DFT results

Calculations on 1T-SiTe2 with r2SCAN+rVV10 yield an interband part of Im ε(ω) at a photon energy of 0.5 eV of 5.6, an interband part of Im ε(ω) at a photon energy of 0.75 eV of 7.2, an interband part of Im ε(ω) at a photon energy of 1 eV of 6.4, an interband part of Im ε(ω) at a photon energy of 1.25 eV of 6.3, an interband part of Im ε(ω) at a photon energy of 1.5 eV of 6.8 and an interband part of Im ε(ω) at a photon energy of 2 eV of 11.
With r2SCAN meta-GGA, we obtain for Cu4PdSr (space group F-43m) an interband part of Im ε(ω) at a photon energy of 3 eV of 9.9 and an interband part of Im ε(ω) at a photon energy of 5 eV of 5.5.
With r2SCAN+rVV10, we obtain for GaSe4Th5 (space group I4/m) an interband part of Im ε(ω) at a photon energy of 3 eV of 7.6 and an interband part of Im ε(ω) at a photon energy of 5 eV of 6.4.
With r2SCAN meta-GGA, we obtain for KPtSn3 (space group I4mm) an interband part of Im ε(ω) at a photon energy of 0.5 eV of 59, an interband part of Im ε(ω) at a photon energy of 0.75 eV of 53, an interband part of Im ε(ω) at a photon energy of 1 eV of 32, an interband part of Im ε(ω) at a photon energy of 1.25 eV of 18, an interband part of Im ε(ω) at a photon energy of 1.5 eV of 17 and an interband part of Im ε(ω) at a photon energy of 2 eV of 12.
With r2SCAN meta-GGA, we obtain for Au2Pd9Zn (space group P4/mmm) an interband part of Im ε(ω) at a photon energy of 3 eV of 9.4 and an interband part of Im ε(ω) at a photon energy of 5 eV of 4.9.
With r2SCAN meta-GGA, we obtain for Ba2GaSi (space group Amm2) an interband part of Im ε(ω) at a photon energy of 3 eV of 13 and an interband part of Im ε(ω) at a photon energy of 5 eV of 5.8.
Calculations on B2Ca2FeRu (space group P-4m2) with r2SCAN+rVV10 yield an interband part of Im ε(ω) at a photon energy of 3 eV of 7.9 and an interband part of Im ε(ω) at a photon energy of 5 eV of 5.3.
With r2SCAN meta-GGA, we obtain for AsBi2Ti6 (space group P-62m) an interband part of Im ε(ω) at a photon energy of 3 eV of 14 and an interband part of Im ε(ω) at a photon energy of 5 eV of 11.
Calculations on AuGa2Mg8 (space group C2/m) with r2SCAN meta-GGA yield an interband part of Im ε(ω) at a photon energy of 3 eV of 9.5 and an interband part of Im ε(ω) at a photon energy of 5 eV of 1.8.
With r2SCAN meta-GGA, we obtain for BaPdSn (space group P21/c) an interband part of Im ε(ω) at a photon energy of 0.5 eV of 37, an interband part of Im ε(ω) at a photon energy of 0.75 eV of 33, an interband part of Im ε(ω) at a photon energy of 1 eV of 30, an interband part of Im ε(ω) at a photon energy of 1.25 eV of 24, an interband part of Im ε(ω) at a photon energy of 1.5 eV of 23 and an interband part of Im ε(ω) at a photon energy of 2 eV of 13.
Calculations on Ag3La (space group Pmmn) with r2SCAN meta-GGA yield an interband part of Im ε(ω) at a photon energy of 3 eV of 5.6 and an interband part of Im ε(ω) at a photon energy of 5 eV of 7.5.
With r2SCAN meta-GGA, we obtain for Ca6InO8 (space group Fm-3m) an interband part of Im ε(ω) at a photon energy of 0.5 eV of 2.1, an interband part of Im ε(ω) at a photon energy of 0.75 eV of 1.4, an interband part of Im ε(ω) at a photon energy of 1 eV of 1.7, an interband part of Im ε(ω) at a photon energy of 1.25 eV of 0.34, an interband part of Im ε(ω) at a photon energy of 1.5 eV of 0.31 and an interband part of Im ε(ω) at a photon energy of 2 eV of 0.45.